vdW-DF gives TeAsI (C2/m) a softest optical mode frequency at q = 0 (negative if unstable) of 24.78 cm^-1.

MACE-MPA-0 (machine-learned potential) predicts that GaTi8N4 (I4/m) has a softest optical mode frequency at q = 0 (negative if unstable) of 103.6 cm^-1.

PET-OMat-S (machine-learned potential) predicts that Mg8S3Se4Te (P4/mmm) has a softest optical mode frequency at q = 0 (negative if unstable) of 43.36 cm^-1.

MACE-MPA-0 (machine-learned potential) gives In4GaP4As (I-4m2) a softest optical mode frequency at q = 0 (negative if unstable) of 50.57 cm^-1.